DFT results

Calculations on hexagonal Sr3Ca3IrPt2 (space group P-62m) (pair: Ir Pt) with a learned potential yield a lowest energy to swap two atoms with a machine-learned force field (MLFF-optimized cells, not reoptimized by DFT) of 0.22 eV and a MLIP energy of the most stable alternative ordering relative to the crystal (smallest cells, or any cell if clearly below the crystal, relaxed with the MLIP but not DFT) of 23 meV per atom.